siloxane-terminated α-quartz SiO2(0001), bare, etch step (*O)2SiF2 + HF(g) + HF(g) → (*O)SiF3 + *OH + HF(g) (HF breaking the Si-O back bond, with a second HF as the proton's relay; once the site has reacted with 2 HF), simulation box with 1.44 nm² in-plane area by rev-vdW-DF2//r2SCAN+rVV10 (remark: not checked against measurements; a better way to the gas may need less) → E_des of the gaseous product 0.32 eV